Computed values

Compound  Case  Theory  Remark  Mean phonon-defect scattering rate at 2 THz (force-constant perturbation only) [ns⁻¹]  Mean phonon-defect scattering rate at 3 THz (force-constant perturbation only) [ns⁻¹]  Mean phonon-defect scattering rate at 4 THz (force-constant perturbation only) [ns⁻¹]  Mean phonon-defect scattering rate at 6 THz (force-constant perturbation only) [ns⁻¹]  Mean phonon-defect scattering rate at 8 THz (force-constant perturbation only) [ns⁻¹]  Mean phonon-defect scattering rate at 12 THz (force-constant perturbation only) [ns⁻¹]
4H-SiC  boron in an interstitial position (B_i), 4H polytype, +3 charge state, defect concentration 1×10²⁰ cm⁻³, free-carrier scattering neglected  r2SCAN + T-matrix and Boltzmann transport  this method missed its lab check on dopants that give free carriers; the defect's scattering is probably a little low  0.016  0.11  0.46  4.5  44  150